We ran optB88-vdW on Sn3PbTe4 (Pm-3m) and found that its enthalpy of mixing ΔH_mix from the Fm-3m end members PbTe and SnTe is 2.268 meV per atom.